First-principles data

## monoclinic benzene (C$_6$H$_6$), external pressure of 0.5 GPa
HSE06+D3 results
remark: without LO-TO splitting
highest-frequency Γ mode without LO–TO splitting: 3219 1/cm

## orthorhombic Cu$_3$Ag (Pmm2, no. 25)
HISS results
mean density of states in a window of roughly ±0.2 eV centred on E$_F$: 0.220 states/eV per atom